First-principles data

h-BN-like ZnO with 25% Be substitution on the cation sublattice, layers constrained to be planar, σ = 0, single SQS configuration, Zn₃₆Be₁₂O₄₈; r2SCAN+rVV10; volume per cation site: 20.63 Å³; c/a ratio: 1.439
Li₄Ba₃Bi₄ [Immm, No. 71], relaxed using the r2SCAN functional, a the shortest axis and c the longest; DFT (PBEsol) (remark: without dispersion, so weakly bound layers or chains may lie too far apart); ballistic conductance per area (across the (111) plane): 0.109 ×10¹⁵ S/m²
CCHCHCO(ads) → CCHCHC(ads) + O(ads) on the Rh(111) surface; harmonic transition-state theory on optB88-vdW//rev-vdW-DF2 (remark: the same calculation in rev-vdW-DF2 missed its lab check on barriers); log10 of the forward rate constant in s⁻¹ (200 °C): -3.9; log10 of the forward rate constant in s⁻¹ (300 °C): -0.8; log10 of the forward rate constant in s⁻¹ (400 °C): 1.3; log10 of the backward rate constant in s⁻¹ (300 °C, per site at unit coverages): -0.7
antiparallel bilayer of CdBr2 on InSe midway between AbbA BaC and AbbA CbA stacking, registry given bottom first, anions in caps, strained to a shared lattice constant a; HSE06-D3(BJ) on r2SCAN+rVV10 geometries (remark: not checked against measurements; sensitive to the layer spacing, which this method didn't relax); energy relative to AbbA BaC stacking: 19.42 meV per unit cell
(101̄1) symmetric tilt boundary about the [12̄10] axis in hexagonal close-packed Ti; RPBE (remark: not checked against measurements); work of separation: 3.41 J/m²
amorphous indium gallium zinc oxide with an atomic ratio of In:Ga:Zn = 1:1:2, Zn atom (bonded to 4 O; 2.31 Å from the defect) at an O vacancy holding two H (charge +2; as one H on metal and a hydroxyl; the missing O was bonded to 3 In and 1 Zn; nearest metals Zn at 1.9 Å, In at 2.0 Å, In at 2.3 Å, In at 2.9 Å and Zn at 3.7 Å); r2SCAN meta-GGA (remark: such values missed their lab check; a learned potential made the glass); quadrupole coupling C_Q of ⁶⁷Zn: -16.4 MHz; field-gradient asymmetry η: 0.51
free-standing fluorite (Fm-3m) CeO₂(110) slab with 8 cation layers, O → 2 F substitution, 1 per 42 Å² on each side; one-shot HSE06 on r2SCAN+rVV10 orbitals and geometries (remark: not checked against measurements; one-shot gaps come out too wide in this compound; the k-mesh can miss a band edge); electron affinity (from the bulk band edge, mean of both faces): 3.93 eV
Si substituting for Al at the coincidence interface of Al3Sc(111) with two sheets of graphene, one solute atom per 0.87 nm², matched at 3:16 surface cells, rotated by 30°, graphene strained by 1.8% and 1.8%; r2SCAN+rVV10 (remark: not checked against measurements; an idealized interface, with no sites tried inside the graphene); segregation energy from a substitutional site in bulk Al3Sc (negative if bound) (most stable site): -0.55 eV
gaseous SnMe2(vinyl)⁻, singlet, anion of: dimethyl(vinyl)tin; ωB97X-D3(BJ); shortest Sn-C distance (center to ligand): 2.217 Å; longest Sn-C distance (center to ligand): 2.228 Å; C-Sn-C angle: 93 degrees
Hf₀.₅Zr₀.₅O₂ in the tetragonal P42/nmc phase with 3.12% gallium and 3.12% tantalum substitution on the cation sublattice, σ = 0, single SQS configuration, Hf₁₅Zr₁₅GaTaO₆₄; HSE06 on r2SCAN+rVV10 geometries (remark: not checked against measurements); highest filled level relative to the polar Pca21 phase's (aligned at the anions): -0.14 eV; lowest empty level relative to the polar Pca21 phase's (aligned at the anions): 0.15 eV
4H-SiC [P63mc], Cu on Si's site, 4H polytype, charge -1, spin 1, on the hexagonal site of Si, about C3v symmetry, nucleus: C with 4 Si at 1.88 to 1.90 Å, 4.76 Å from the atom with the most spin, mean of 6 alike; r2SCAN on HSE06 geometries (remark: not fully relaxed); net spin on the atom (in its Voronoi cell): 0.036 electrons
isolated system of one neutral beryllium atom and one neutral manganese atom, lowest-energy state found, μ > 0 for Mn(δ+) polarity; scalar-relativistic r2SCAN; dipole moment (0.35 Å apart): 2.21 D; dipole moment (0.4 Å apart): 2.21 D; dipole moment (0.45 Å apart): 2.24 D; dipole moment (0.5 Å apart): 2.31 D; dipole moment (0.6 Å apart): 2.49 D; dipole moment (0.7 Å apart): 2.61 D
reduced-density amorphous InGaZnO₄ (ρ = 5.53 g cm⁻³), Ga atom (neighbours O at 1.83, 1.83 and 1.86 Å; H at 1.64 Å; nearest metal Zn at 3.09 Å; 1.64 Å from the defect) at an O vacancy holding two H (charge +2; as one H on metal and a hydroxyl; the missing O was bonded to 1 Ga and 2 Zn; nearest metals Ga at 2.1 Å, Zn at 2.2 Å, Zn at 2.5 Å, Zn at 3.3 Å and Ga at 3.9 Å); r2SCAN meta-GGA (remark: such values missed their lab check; a learned potential made the glass); quadrupole coupling C_Q of ⁷¹Ga: -12.4 MHz; field-gradient asymmetry η: 0.40
amorphous In-Ga oxide (In:Ga = 1:1), O atom (neighbours Ga at 1.84 Å (which has 4 O), Ga at 1.92 Å (4 O), In at 2.09 Å (5 O); 2.4 Å from the defect) at an O vacancy (charge +2; the missing O was bonded to 2 In and 1 Ga; nearest metals In at 2.2 Å, In at 2.2 Å, Ga at 2.3 Å, Ga at 3.5 Å and Ga at 3.5 Å), 1 eV broadening, energy scale calibrated to ZnO's measured peak; r2SCAN with a full core hole (remark: such values missed their lab check; a learned potential made the glass); onset of the O K-edge absorption (where the cross-section reaches 0.25 Mb): 532.32 eV; centroid of the O K-edge absorption (over 528 to 548 eV): 538.47 eV; peak energy of the O K-edge absorption (1st of 3 peaks): 534.9 eV; peak energy of the O K-edge absorption (2nd of 3 peaks): 536.8 eV; peak energy of the O K-edge absorption (3rd of 3 peaks): 538.5 eV
MoF₃ [R3̄c, No. 167]; rev-vdW-DF2 (remark: has imaginary modes; open d shells are described poorly without a U); shortest F-F distance: 2.870 Å; shortest F-Mo distance: 2.053 Å
HBr on an amorphous SiO₂ film surface with [OH] = 4.1 nm⁻², undissociated, 0.69 molecules/nm²; rev-vdW-DF2//r2SCAN+rVV10 (remark: the same calculation in r2SCAN+rVV10 missed its lab check; one small patch, and a learned potential made the glass; the surface is metastable, as it has a lower form); adsorption energy (negative if bound): -0.44 eV
CpTiCl3* + Al(CH₃)₂* → CpTiCl2* + Al(CH₃)₂Cl* on the Al-terminated γ-TiAl(110) surface; r2SCAN+rVV10//rev-vdW-DF2 (remark: this method puts whole depositions too far uphill; the energy of spin polarization is rev-vdW-DF2's; the slab's lower magnetic state isn't used); reaction energy (each species adsorbed separately): -1.40 eV
bare Si0.5Ge0.5(100), with buckled dimers (p(2×2)) versus amorphous SiO2 with 4.1 OH per nm², initial uptake of GeH4 with no inhibitor, precursor at 10 Pa; transition-state theory on HSE06-D3(BJ)//r2SCAN+rVV10 (no better than guessing on published processes) (remark: r2SCAN+rVV10 missed its lab check on sticking probabilities; first steps on ideal surfaces, not a film's selectivity; one patch of a glass that a learned potential made; the limits are for a further step that takes 1 s or no time; the reference surface relaxed to a lower form; the slab has a lower form; this approach missed its lab check on selectivity; uptake on bare SiGe may be too low); lower limit of log10 of the uptake rate on bare SiGe over that on SiO2 (500 °C): 9.0; lower limit of log10 of the uptake rate on bare SiGe over that on SiO2 (600 °C): 6.6; upper limit of log10 of the uptake rate on bare SiGe over that on SiO2 (500 °C): 10.2; upper limit of log10 of the uptake rate on bare SiGe over that on SiO2 (600 °C): 9.1
SiH₂(SiH₃)-F + OH⁻ (Si-F cleavage in water, cluster model of halogen-etched Si), 3 extra explicit H2O, [etchant] = 1 M, associative pathway; ωB97M-V/SMD//B3LYP-D4 (remark: this method missed its lab check; rough, as its top isn't a saddle); Gibbs energy barrier at 25 °C (largest rise from the reactants or any minimum reached first): 34.5 kJ/mol; log10 of the Eyring rate per bond in s⁻¹ (25 °C, 1 mol/L of etchant): 6.7
Si(100)-(2×1):F with one F per dimer atom, etch step (*Si)2(*SiF)SiF + HF(g) → (*Si)(*SiF)SiF2 + *SiH (HF breaking the Si-Si back bond; biaxially strained by +2%), 1.23 nm² supercell; rev-vdW-DF2//r2SCAN+rVV10 (remark: r2SCAN+rVV10 missed its lab check on barriers); activation barrier (from the adsorbed state): 1.44 eV; transition-state energy (relative to the separated reactants): 1.08 eV; reverse barrier: 1.81 eV
delta-TaN; RPBE (remark: not checked against measurements; the lattice has imaginary phonons at 295 K in one or more functionals); ballistic conductance per area (across the (001) plane): 1.45 ×10¹⁵ S/m²; ballistic conductance per area (across the (110) plane): 1.61 ×10¹⁵ S/m²; ballistic conductance per area (across the (111) plane): 1.65 ×10¹⁵ S/m²; ballistic conductance per area (mean over all planes): 1.59 ×10¹⁵ S/m²
atomic nitrogen on the bare Co(0001) surface, coverage of 1.19 × 10¹⁴ cm⁻²; rev-vdW-DF2; shortest bond from adsorbate N to surface Co: 1.76 Å
polar Pca2₁ Hf₀.₅Zr₀.₅O₂ containing Y on 6.25% of cation sites together with compensating O-site vacancies on 1.56% of O sites, biaxially strained (+1%) (111) film, single Hf₁₅Zr₁₅Y₂O₆₃ SQS, coherent polarization reversal by exchange of the polar and nonpolar spacer layers; HSE06 on r2SCAN+rVV10 geometries; calculated band gap (at the transition state): 5.2 eV
otherwise H-terminated Si(001)-(2×1), reaction SiH2Cl* + H* → SiH2* + HCl(g) (elimination from an adsorbed fragment; the group's Cl leaves with the other site's H, and its Si atom bonds to that site) at neighbouring atoms of two dimers in one row (Ge-SiH2Cl and Ge-H), surface cell area 2.36 nm²; ωB97M-V//r2SCAN+rVV10 (remark: not checked against measurements); reaction energy (to the separated products): 1.97 eV; reaction energy (to the adsorbed products, before desorption): 1.77 eV; desorption energy of the gaseous product: 0.20 eV